Calculated properties

At the r2SCAN level, Mg2FeRh4Sn (P4/mmm, No. 123) shows a n(Sn 5p) per atom summed over filled states of 2.9 and an occupied Sn 5p band centre relative to EF of -4.16 eV. According to r2SCAN, CsTl2LaF6 (R3, No. 146) has a distance between the nearest lanthanum and fluorine atoms of 2.32 angstrom, a distance between the nearest thallium and fluorine atoms of 2.66 angstrom and a distance between the nearest cesium and fluorine atoms of 2.93 angstrom. At the r2SCAN level, Cs2PtPa3O12 (R-3m, No. 166) shows an ab-plane hole mass of 7.7 mₑ and an effective mass of holes in the c direction of 2.8 mₑ. At the r²SCAN+rVV10 level, K3PdCl5 (P4/mbm) shows an avg. Bader charge (K) of 0.87 e, an avg. Bader charge (Pd) of 0.64 e and an avg. Bader charge (Cl) of -0.65 e. According to HSE06, Au2SnGe (R-3m, No. 166) has a calculated band gap of 0.00 eV. At the r2SCAN level, HfZrCoIr (F-43m) shows a wavelength of the dip in reflectivity of 620 nm and a dip reflectance of 43 %. According to r2SCAN, Co2Sb3Te (Pm, No. 6) has a CIE 1976 lightness of 77, an a* (CIELAB colour) of 0.00, a CIELAB b* of -2 and a C* (CIELAB color) of 2. According to r2SCAN, Y3NiGa3Sn2 (P-62m, No. 189) (remark: metallic, and in good metals electrons carry most of the heat) has a K/G of 1.99, a longitudinal sound velocity vL of 4.30 km s⁻¹, a transverse sound velocity of 2.36 km s⁻¹, a Debye-averaged speed of sound of 2.63 km s⁻¹, a Debye temp. of 281 K and a κ_min of 0.65 W m-1 K-1. According to r2SCAN, GaTi5S8 (C2/m) has a volume per atom of 18.6 Å³/atom. According to r2SCAN, IrGa (C2/m, No. 12) has a CIE 1976 lightness of 76, an a* (CIELAB colour) of -1, a CIELAB b* of -1 and a C* (CIELAB color) of 2. According to r2SCAN, InSe (I4/mmm, No. 139) has a n(In 5s) per atom summed over filled states of 1.2, an occupied In 5s band centre relative to EF of -5.29 eV, a n(In 5p) per atom summed over filled states of 1.6, a n(Se 4p) per atom summed over filled states of 4.5 and an occupied Se 4p band centre relative to EF of -2.86 eV. According to r2SCAN, MgRhSn3 (C2/m) has a volume per atom of 23.0 Å³/atom.